Calculated properties

| formula | case | functional | remark | relative energy ΔE of the reactant complex (free gas + empty glass = 0) [eV] |
|---|---|---|---|---|
| amorphous SiBCN with 8 at.% H (Si28B24N54C8H10 model) | reaction B-N + H2O → B-OH + H-N of one molecule with one B-N bond, at one 1.45 Å bond chosen for a low-lying TS, where the attacked B has 3 N neighbors and the leaving N has 1 H and 2 B, at 104° and 118° to the bond | PBE0-D3(BJ) on r2SCAN+rVV10 geometries | not checked against measurements; the glass is a bond-switching model; other bonds change too; this glass's gap and easiest reactions may be those of defects | -1.20 |
| hydrogenated amorphous silicon, with 10% H (modelled as H12Si108) | reaction Si-Si + H2 → Si-H + H-Si of one molecule with one Si-Si bond, at one 2.34 Å bond picked for a low transition state, with the attacked Si bonded to 4 Si, and the leaving Si to 4 Si at angles of 93°, 104° and 139° to the bond | rev-vdW-DF2 on r2SCAN+rVV10 geometries | not checked against measurements; a learned potential made the glass; some cells of the glass have a lower form | 0.25 |